Computed values

Sc2Co5NiB4 (Cmmm) by HSE06 (remark: doubtful: the cell and its end members may not have kept one structure) → ΔH_mix relative to ScCo3B2 (P6/mmm) and ScNi3B2 (P6/mmm) 6.603 meV per atom
Sc2CoNi5B4 (Cmmm) by r2SCAN (remark: doubtful: the cell and its end members may not have kept one structure) → ΔH_mix relative to ScCo3B2 (P6/mmm) and ScNi3B2 (P6/mmm) -10.53 meV per atom